With r2SCAN, we obtain for an In atom (bonded to 5 O; to 6 O without the defect; 3.32 Å from the defect) at interstitial H (charge -1; as a hydroxyl; nearest metals Ga at 2.3 Å, In at 2.6 Å, In at 2.8 Å, Ga at 3.0 Å and In at 3.3 Å) in amorphous ternary oxide containing indium and gallium in a mole ratio of 3 to 1 (remark: not checked against measurements; a learned potential made the glass; the structure isn't a minimum in HSE06; it may ionize in a larger cell; metals trap two of the electrons, and in HSE06 such forms are almost never as stable as charge +1; includes a lasting rearrangement of the glass; without the cell's charged background, about 0.2 eV higher per unit of positive charge; with the core hole its sign may differ) an In 1s binding energy shift without final-state effects, relative to the In average in the defect-free film of 0.28 eV and an In 1s binding energy shift in the initial-state approximation, relative to the same atom without the defect of 0.13 eV.